First-principles data

Task: estimate the DFT-r2SCAN result for TiNiSi-type OsNbSi.
Answer: calculated energy band gap 0.0 eV

Task: estimate the DD-r2SCANH with spin-orbit coupling result for Bi7Ca12Ge12SbO48 (space group R-3, No. 148).
Answer: calculated energy band gap 4.0 eV

Task: estimate the DD-r2SCANH with spin-orbit coupling result for ZnMg4Se5 (space group Cmc2_1, No. 36).
Answer: calculated energy band gap 4.2 eV

Q: What does DFT-HSE06 give for Ca3Mg9Al8Si12O48 (space group C2)?
A: The calculated energy band gap is 7.1 eV.

Task: estimate the DFT-HSE06 result for ScBiO4 (space group P-42_1m, No. 113).
Answer: calculated energy band gap 1.8 eV

Q: What does DFT-r2SCAN give for WHfSi (space group Pnma, No. 62)?
A: The calculated energy band gap is 0.0 eV.

Task: estimate the r2SCAN+rVV10 result for SbAsO4 (space group P2_1/m, No. 11).
Answer: calculated energy band gap 3.9 eV

Q: What does DFT-HSE06 give for GaGeSe (space group R-3m, No. 166)?
A: The calculated energy band gap is 1.0 eV.

Task: estimate the DFT-HSE06 result for Nb3TaIn4Bi8O28 (space group P2/m, No. 10).
Answer: calculated energy band gap 3.2 eV

Task: estimate the DFT-HSE06 result for CuNaO (space group I4/mmm, No. 139).
Answer: calculated energy band gap 2.7 eV

Task: estimate the DFT-HSE06 result for Si19Te8 (space group R3c, No. 161).
Answer: calculated energy band gap 1.4 eV

Task: estimate the r2SCAN+rVV10 result for OsSn2Pt3Te6 (space group P-3m1, No. 164).
Answer: calculated energy band gap 0.0 eV

Task: estimate the HSE06 with spin-orbit coupling result for In2ScS4 (space group C2/m, No. 12).
Answer: calculated energy band gap 2.5 eV

Task: estimate the DFT-HSE06 result for Ag3AuIr4S8O32 (space group C2/m, No. 12).
Answer: calculated energy band gap 3.3 eV

As measured, SrTiO3 (Pm-3m) has a band gap of 3.2 eV (298 K).
Task: estimate the DFT-HSE06 result for cubic SrTiO3 (space group Pm-3m).
Answer: calculated energy band gap 3.4 eV

Task: estimate the DFT-HSE06 result for AgHC2O2 (space group P21/c).
Answer: calculated energy band gap 3.0 eV